First-principles data

Task: estimate the HSE result for a (001)-cut slab of intermetallic SrCuSn2 (about 9 Å thick, with Al for the outermost Sn).
Answer: density of states within about 0.2 eV of the Fermi level 0.321 states/eV per atom